DFT results

Sn2GeSe3 in C2/c by PET-MAD-S 1.6 (machine-learned potential) => mean atomic volume 25.9 Å³ per atom